DFT results

Task: estimate the DD-PBE0 on HSE06 geometries result for a nitrogen-on-oxygen substitution (N$_{O}$) in quartz (silica) in P3$_2$21 (charge 0, spin 1/2, about C1 symmetry, nucleus: O with 2 Si at 1.61 Å, 2.69 Å from the atom with the most spin, the lower in isotropic coupling's size of 2 such).
Answer: ¹⁷O isotropic hyperfine coupling constant -1.92 MHz, axial component of the ¹⁷O hyperfine tensor, (A∥ − A$_{iso}$)/2 -0.98 MHz, electric quadrupole interaction constant eQV_zz/h of O-17 -5.44 MHz and spin-up minus spin-down electron count in the atom's Voronoi cell 0.004 electrons

Q: What does rev-vdW-DF2 give for the dissociation of adsorbed MoO$_2$Cl into adsorbed MoO$_2$ and Cl on Mo(321) (remark: this method puts whole depositions too far uphill)?
A: The reaction energy with each species adsorbed separately is -0.93 eV.

Q: What does r²SCAN ΔSCF give for a Ga atom (neighbours O at 1.92, 1.93, 2.03 and 2.15 Å; H at 1.59 Å; nearest metal Zn at 2.95 Å; 1.59 Å from the defect) at an O vacancy holding two H (charge 0; as two H on metals; the missing O was bonded to 2 Ga and 1 Zn; nearest metals Ga at 1.9 Å, Zn at 2.1 Å, Ga at 2.2 Å, In at 3.4 Å and Ga at 3.7 Å) in InGaZnO$_4$ in a low-density amorphous state at 5.24 g/cm³ (remark: not checked against measurements; a learned potential made the glass)?
A: The XPS chemical shift ΔE$_b$ of the Ga 2p level relative to its mean in the defect-free film is 0.28 eV.

Q: What does RPBE + defect scattering theory give for a carbon interstitial (C$_{i}$) in Al$_5$W in P6$_3$22 (remark: not checked against measurements; only the initial slope, as a whole at.% may add far less)?
A: The average residual resistivity per at.% over crystal directions, dilute limit is 63.4 μΩ cm per at.%.

Q: What does r²SCAN+rVV10//rev-vdW-DF2 give for CHCHCHC adsorbed on Si-terminated HfSi(210) (axes b < c < a) (remark: the same calculation in rev-vdW-DF2 missed its lab check)?
A: The formation energy (reference species: CH$_4$(g), H$_2$(g)) is 4.61 eV.

Task: estimate the ωB97X-D3(BJ) result for gaseous SiEtCl2 (name: dichloro(ethyl)silicon).
Answer: centre-to-ligand Si–C distance 1.873 angstrom, centre-to-ligand Si–Cl distance 2.058 angstrom, θ_C-Si-Cl 109 degrees and θ_Cl-Si-Cl 108 degrees

Task: estimate the HSE06 on r²SCAN geometries result for an O atom (bonded to 2 In, 1 Ga and 1 Zn; 3.25 Å from the defect) at an O vacancy holding one H (charge -1; as H on metal; the missing O was bonded to 3 In and 1 Zn; nearest metals Ga at 1.6 Å, In at 1.7 Å, In at 2.4 Å, Zn at 3.0 Å and In at 3.6 Å) in amorphous In-Ga-Zn oxide (In:Ga:Zn = 2:1:1) (remark: such values missed their lab check; a learned potential made the glass; metals trap two of the electrons, and in HSE06 such forms are almost never as stable as charge +1).
Answer: ¹⁷O quadrupole coupling C_Q (eQV_zz/h) -3.84 MHz

Task: estimate the optB88-vdW//rev-vdW-DF2 result for the dissociation of adsorbed CHNH into adsorbed CNH and H on Co(0001) (remark: not checked against measurements).
Answer: reaction energy with each species adsorbed separately 0.06 eV

Q: What does r²SCAN+rVV10 give for a (11$\bar{2}$0)-cut slab of B4 (wurtzite, P63mc) ZnO with 10 cationic layers and vacuum on both sides (bare) (remark: not checked against measurements)?
A: The effective coordination number (ECN) in cation layer 1 from the surface, top and bottom averaged is 3.0, the effective coordination number (ECN) in cation layer 2 from the surface, top and bottom averaged is 4.0, the effective coordination number (ECN) in cation layer 3 from the surface, top and bottom averaged is 4.0, the effective coordination number (ECN) in cation layer 4 from the surface, top and bottom averaged is 4.0 and the effective coordination number (ECN) in cation layer 5 from the surface, top and bottom averaged is 4.0.

Task: estimate the HSE06 hybrid DFT result for a vacancy of N in wurtzite GaN in P63mc (charge +2, spin 1/2, about C3v symmetry, nucleus: Ga with 4 N at 1.93 to 1.98 Å, 3.05 Å from the atom with the most spin, mean of 6 alike) (remark: this charge is never the stable one; rough, as it's sensitive to the k-mesh; the isotropic part lacks core polarization).
Answer: ⁶⁹Ga principal hyperfine coupling constant (smallest in magnitude) 18.8 MHz, intermediate-magnitude principal value of the ⁶⁹Ga hyperfine tensor 19.1 MHz and ⁶⁹Ga A-tensor eigenvalue of largest magnitude 23.1 MHz

Task: estimate the r²SCAN+rVV10 result for t-phase (P42/nmc) HfO$_2$ with 12.5% Ce substitution on the cation sublattice in a clustered, adjacent-site configuration (stress-free, Hf28Ce4O64 cell) (remark: the tetragonal cell is distorted, and is tetragonal only on average; the cell is held, and may deform if free).
Answer: average Born effective charge of Ce 5.32 e, average Born effective charge of Hf 5.32 e and average Born effective charge of O -2.66 e

Task: estimate the ωB97X-D3(BJ) result for the gas-phase reaction Al(CH3)3 + Si(NH2)(OSiH3)3 → Al(CH3)2(NH2) + Si(CH3)(OSiH3)3 (second reactant: a molecular model of an amino group on oxide; surface modeled: silicon oxynitride).
Answer: singlet TS entropy relative to isolated reactants (T = 298 K, p = 1 bar) -243.6 J/(mol K) and ΔZPE‡ (singlet, relative to separated reactants) 15.6 kJ/mol

Q: What does RPBE give for the fcc Ir(111)/Cl (6.9 atoms/nm²)/fcc Ir(111) interface (listed from the bottom up, close-packed rows parallel, the two leads aligned) (remark: the same calculation in r2SCAN missed its lab check; an idealized interface)?
A: The work of separation at the weakest cut is 0.63 J/m2.

Q: What does optB86b-vdW give for a 5-layer stack of InSe in AbbA BccB CaaC AbbA BccB stacking (sites lettered from the bottom, anions in capitals) (remark: not checked against measurements)?
A: The valence band maximum with respect to the top-surface vacuum level is -5.572 eV and the CBM energy referenced to the top-surface vacuum level is -4.975 eV.

Task: estimate the HSE06 (partly with r²SCAN force constants) + T-matrix and Boltzmann transport result for a germanium-on-carbon substitution (Ge$_{C}$) in 4H-silicon carbide in P6$_3$mc (4H polytype, hexagonal (h) C site, charge +2, 2 unpaired electrons, no free-carrier scattering, 1e20 defects/cm³, averaged over directions) (remark: the same calculation in r2SCAN missed its lab check on dopants that give free carriers; leaves out scattering by the defect's spin or reorientation; rough, as its electronic state depends on the k-points; the force constants are rough).
Answer: lattice thermal conductivity κ$_L$ at 300 K in the mass-only approximation for defect scattering 213 W m-1 K-1

Q: What does optB88-vdW//rev-vdW-DF2 give for Ni/Si-terminated NiSi(111) with an adlayer of Si atoms (1.16 nm² cell) (remark: not checked against measurements)?
A: The mean energy of formation per adsorbate from SiH$_4$(g) and H$_2$(g) at 0.9 per nm² is -0.52 eV, the mean energy of formation per adsorbate from SiH$_4$(g) and H$_2$(g) at 2.6 per nm² is -0.51 eV and the mean energy of formation per adsorbate from SiH$_4$(g) and H$_2$(g) at 13.0 per nm² is -0.10 eV.

Task: estimate the r²SCAN+rVV10 result for the antipolar Pbca polymorph of ZrO$_2$ containing 12.5% gallium in its cation sublattice and 6.25% fluorine in its anion sublattice (stress-free, one quasi-random Zr28Ga4O60F4 cell).
Answer: effective number of nearest neighbors of Ga 4.9, average length of bonds to Ga 1.979 angstrom, effective number of nearest neighbors of Zr 6.8, average length of bonds to Zr 2.143 angstrom, effective number of nearest neighbors of O 3.3 and average length of bonds to O 2.118 angstrom

Task: estimate the ωB97M-V//ωB97X-D3(BJ) result for gaseous MnH(CO) (name: carbonylhydridomanganese).
Answer: ΔE$_{relax}$ (cation, neutral geometry → cation geometry) -0.61 eV

Q: What does transition-state theory on optB88-vdW//r²SCAN+rVV10 give for the reaction [C6H6N]* + SiH2I2 → I* + [C6H6N]SiH2I at a full inhibitor layer of aniline (bound by aniline → C6H6N* + ½ H2; 5.4 per nm²), less one molecule per cell, on pristine Cu(111) (1.48 nm² cell, gas at 10 Pa) (remark: not checked against measurements; with estimated vibrations)?
A: The Arrhenius activation energy for product desorption into the gas phase at 400 °C is 0.67 eV and the log10 of the desorption rate constant of the gaseous product in s⁻¹ at 400 °C is 11.5.

Q: What does ωB97X-D3(BJ) give for gaseous SiHCl3⁺ (doublet, cation of: trichlorosilane (TCS))?
A: The R_Si–H is 1.458 angstrom, the minimum center–ligand bond length r(Si–Cl) is 1.962 angstrom, the longest Si–Cl distance from the central atom to a ligand is 2.088 angstrom, the minimum bond angle θ(Cl–Si–Cl) is 78 degrees, the largest Cl–Si–Cl bond angle is 114 degrees and the smallest Cl–Si–H valence angle is 112 degrees.

Q: What does r²SCAN with semicore states give for an O atom (bonded to 2 In, 1 Ga and 1 Zn at 1.88 to 2.37 Å) in amorphous 2:1:2 indium-gallium-zinc oxide (defect-free, quenched sample 4) (remark: such values missed their lab check; a learned potential made the glass)?
A: The ¹⁷O quadrupole coupling C_Q (eQV_zz/h) is 2.36 MHz.

Task: estimate the r2SCAN meta-GGA result for Cu at an Ta site in a-Ta$_4$N (mean over sites) (remark: not checked against measurements; a learned potential made the glass; some hops differ from the host atom's; sites were chosen for an easy hop of the host's atom).
Answer: binding energy to a neighboring Ta vacancy (positive = attractive) -0.08 eV and activation energy offset from tantalum self-diffusion by vacancy hopping (migration energy difference minus vacancy binding energy) -0.14 eV

Task: estimate the r²SCAN+rVV10 result for a C atom (bonded to 3 H and O; one of 4 alike) of intact adsorbed Hf(OMe)4 on clean (100) surface of TiN (coverage 0.86 per nm²).
Answer: bond length d(C-H) 1.10 angstrom, bond length d(C-O) 1.41 angstrom and height h above the top non-H atom of the adsorbate-free slab 2.9 angstrom

Q: What does r2SCAN meta-GGA give for a Ga atom (bonded to 4 O; 2.31 Å from the defect) at an O vacancy holding two H (charge +2; as one H on metal and a hydroxyl; the missing O was bonded to 2 Ga and 1 Zn; nearest metals Ga at 1.4 Å, Zn at 1.9 Å, Ga at 2.3 Å, Zn at 3.6 Å and Zn at 3.6 Å) in amorphous gallium zinc oxide with an atomic Ga:Zn ratio of 1:5 (remark: not checked against measurements; a learned potential made the glass; includes a lasting rearrangement of the glass; without the cell's charged background, about 0.2 eV higher per unit of positive charge; with the core hole its sign may differ)?
A: The initial-state Ga 1s core-level binding energy shift relative to the Ga average in the defect-free film is -0.10 eV and the initial-state ΔBE(Ga 1s) vs. the same atom without the defect is -0.13 eV.